First-principles data

Formula & Space group & Method & Result \\
\hline
Mn8Ge & I4/mmm, no. 139 & r²SCAN & bulk modulus K 79 GPa \\
InCs3O3(0 0 1) & P21/c, no. 14 & r²SCAN & specific surface energy 0.29 J m-2 \\